Calculated properties

Compound & Symmetry & Case & Theory & Result \\
\hline
ScInGa2Al2N6 & Cm & biaxial ε∥ = +1%, (100) plane & r2SCAN & unit-cell edge length a 11.85 Å; b lattice parameter 3.304 Å; unit cell dimension c 7.848 Å; density 4.891 g/cc; average nearest-neighbor distance 1.950 Å; minimum distance from Ga to its nearest neighbors 1.918 Å \\
ZrTaNb2N4 & P3m1 & -1.2% biaxial strain in the (0001) plane & r2SCAN & unit-cell edge length a 2.973 Å; unit cell dimension c 11.24 Å; density 9.924 g/cc; average nearest-neighbor distance 2.199 Å; minimum distance from N to its nearest neighbors 2.172 Å; distance from N to its farthest first-shell neighbor 2.271 Å \\